DFT results

- methylated amorphous SiO2 with 2.8 Si-CH3/nm² and 1.4 OH/nm² (model of SiOCH), (ethylcyclopentadienyl)(pyrrolyl)ruthenium adsorbed on a full inhibitor layer of acetic acid (bound by AcOH + OH* → C2H3O2* + H2O; 0.7 per nm²), 1.45 nm² periodic slab, gas held at 10 Pa: transition-state theory on optB88-vdW//r2SCAN+rVV10 (remark: not checked against measurements; one patch of a glass that a learned potential made; the slab may have a lower form; with estimated vibrations) common logarithm of the fraction of sites occupied by the intact molecule at equilibrium at 250 °C, disregarding reactions -6.6